Calculated properties

Calculations on the Cd3SSe2 (10-10) surface [P6_3mc] (11.0 Å film) with hybrid DFT (HSE06) yield a surface energy of 0.30 J/m2.

Calculations on a neutral Bi-on-Br antisite in a sheet of BiSeBr (36-atom cell) with DFT (PBEsol) yield a net spin moment of the cell of 2 μB.

With rVV10, we obtain for a 2D form of TaZr3Te8 [R-3m] (2 layers) a cleavage energy of 0.41 J/m2.

Calculations on NpAsTe [P4/nmm] with DFT (r2SCAN) yield a volume of 25.8 Å³/atom.

Calculations on the Heusler AlCo2Ti (110) surface (6.1 Å film) with DFT (PBEsol) yield a magnetic moment of 0.00 μB/atom.

With PET-OMat-S (machine-learned potential), we obtain for a neutral vacancy on the selenium sublattice (V_Se) (site 3 of 3) in TaHf2S3Se3 [P3m1] (36-atom cell, from the pure elements) (remark: doubtful: it includes the strain energy of another functional's geometry) a formation energy of 2.99 eV.

Calculations on Sn substituting for Mg in MgZr2N3 [Pnma] (1 in 8) with DFT (r2SCAN) yield a substitution energy of 4.57 eV.

With TM, we obtain for the (100) surface of HfAuAg [P4/nmm] (10.3 Å film) a work function of 3.88 eV.

Calculations on substitutional bismuth on the germanium site (Bi_Ge) in La4Ge3 [I-43d] (1 in 12) with MS-PBEl (remark: doubtful) yield a density of states within about 0.4 eV of the Fermi level of 0.578 states/eV per atom.

With TM, we obtain for Al4CdSb4Se [Cm] a volume of 28.8 Å³/atom.

With N12, we obtain for Sr3PtGa3Ge2 [P-62m] (remark: doubtful: it includes the strain energy of another functional's geometry) a formation energy of -0.51 eV/atom.

With DFT (PBEsol), we obtain for substitutional chlorine on the iodine site (Cl_I) (site 2 of 2) in LaEuI4 [C2/c] (1 in 16) a lattice constant a of 9.977 Å, a lattice constant b of 14.44 Å, a lattice constant c of 7.399 Å, a mean distance from the doped site to its 4 nearest neighbours of 3.050 Å and a change in volume per atom of -1.862 %.

Calculations on substitutional gadolinium on the lanthanum site (Gd_La) (site 2 of 3) in La5NS4 [C2/m] (1 in 15) with HISS yield a net spin moment of the cell of 7.025 μB and a largest spin moment on one atom of 7.013 μB.

With DFT (r2SCAN), we obtain for the Ru5NbTi4 (110) surface [P4/mmm] (4.3 Å film) a calculated band gap of 0.00 eV.

With SevenNet-l3i5 (machine-learned potential), we obtain for a neutral vacancy on the zirconium sublattice (V_Zr) (13-fold site) in ZnAgZr4 [P4/mmm] (24-atom cell, from the pure elements) a formation energy of 2.31 eV.

With BLYP, we obtain for substitutional phosphorus on the sulfur site (P_S) in Mg4STe3 [Pmm2] (1 in 4) (remark: doubtful: it includes the strain energy of another functional's geometry) a substitution energy of 2.72 eV.

Calculations on MgZrTiO5 [Cmc21] with hybrid DFT (HSE06) yield a calculated widest gap near the Fermi level of 5.090 eV and a calculated gap between filled and empty levels of 5.090 eV.

With MACE-MPA-0 (machine-learned potential), we obtain for Ru16SiGe [C2/m] a shear modulus (Hill average) of 127.3 GPa, a Young's modulus (Hill average) of 328.3 GPa, a highest zone-centre vibration of the computed cell of 213.2 cm⁻¹, an energy of mixing from Ru8Ge and Ru8Si in the I4/mmm structure of 0.905 meV/atom, a Poisson's ratio (Hill average) of 0.290 and a longitudinal speed of sound in a polycrystal of 6.156 km/s.

Calculations on the BiCs2F6 (111) surface [Fm-3m] (16.1 Å film) with HSEsol (remark: doubtful: the average over energy may be far from the value at the Fermi level itself, and can even change the other way) yield a density of states within about 0.2 eV of the Fermi level of 0.521 states/eV per atom.

With SevenNet-l3i5 (machine-learned potential), we obtain for neutral antisite aluminum on the indium sublattice (Al_In) (site 2 of 2) in AlIn2Sc3N6 [Pmm2] (48-atom cell, from the pure elements) a formation energy of -2.28 eV.

With DFT (r2SCAN), we obtain for substitutional gold on the palladium site (Au_Pd) in Al3Pd2Ba [Cmcm] (1 in 8) a lattice constant a of 10.92 Å, a lattice constant b of 8.118 Å, a lattice constant c of 5.509 Å, a mean distance from the doped site to its 8 nearest neighbours of 2.676 Å and a change in volume per atom of 0.646 %.

With DFT (PBEsol), we obtain for substitutional lead on the aluminum site (Pb_Al) (site 2 of 3) in Al3In3P5Sb [P3m1] (1 in 12) a substitution energy of 1.53 eV.

Calculations on a neutral Sn vacancy (next to 3 Ge and 1 Sn) in Sn2Ge5 [P-1] (28-atom cell, Sn-rich) with PET-OMat-S (machine-learned potential) yield a formation energy of 1.87 eV.

With DFT (r2SCAN), we obtain for the Cu5Ni4 (100) surface [I4/mmm] (11.2 Å film) a magnetic moment of 0.23 μB/atom.